At the HSE06-D3(BJ)//r2SCAN+rVV10 level, the reaction O-[C4H12NSi]* + Hf(OiPr)4 → O-Hf(OiPr)3* + [C4H12NSi]OiPr (Hf(OiPr)4 = tetraisopropoxohafnium) at a full inhibitor layer of bis(dimethylamino)dimethylsilane (bound by SiMe2(NMe2)2 + H* → SiC4H12N* + C2H7N; 1.7 per nm²), less one molecule per cell, on amorphous HfO<sub>2</sub> with 6.7 OH per 100 Å² of surface (1.19 nm² cell) (remark: not checked against measurements; one patch of a glass that a learned potential made) shows a transition-state energy (relative to the separated reactants) of -0.37 eV, a reaction energy (from the separated reactants to the adsorbed products) of -1.27 eV and a reaction energy (from the separated reactants to the separated products) of -0.25 eV. At the r2SCAN+rVV10 level, the reaction [CH3O]* + Ru(tmm)(CO)3 → [CH3O]Ru(tmm)(CO)2* + CO (Ru(tmm)(CO)3 = tricarbonyl(trimethylenemethane)ruthenium) at a full inhibitor layer of trimethoxy(phenyl)silane (bound by SiPh(OMe)3 → SiC8H11O2* + CH3O*; 1.1 per nm²) on TiN(100) (clean surface) (1.78 nm² cell) (remark: not checked against measurements; from a constrained structure, not a true saddle) shows a transition-state energy (relative to the separated reactants) of 0.99 eV and an activation barrier (from the adsorbed state) of 1.85 eV. At the r2SCAN+rVV10 level, the reaction O-H* + Ru(tmm)(CO)3 → O-Ru(CO)3(tmm·H)* (Ru(tmm)(CO)3 = tricarbonyl(trimethylenemethane)ruthenium) at a full inhibitor layer of (dimethylamino)dimethyl(octyl)silane (bound by SiMe2(nOct)(NMe2) + H* → SiC10H23* + C2H7N; 2.8 per nm²), less one molecule per cell, on amorphous SiO2 with 4.1 OH per nm² (1.45 nm² cell) (remark: one patch of a glass that a learned potential made; the reference layer relaxed to a lower form; the slab has a lower form) shows a Bader charge of the reacting O atom at the transition state of -1.53 e, a Bader charge of the reacting H atom at the transition state of 0.18 e, a Bader charge of the reacting Ru atom at the transition state of 0.98 e and a Bader charge of the reacting C atom at the transition state of -0.12 e.